DFT results

Compound, Symmetry, Theory, Calculated band gap [eV]
In(NO2)Cl2, Cmcm, HSE06, 4.55
ZnSeO3, Pnma, HSE06, 5.18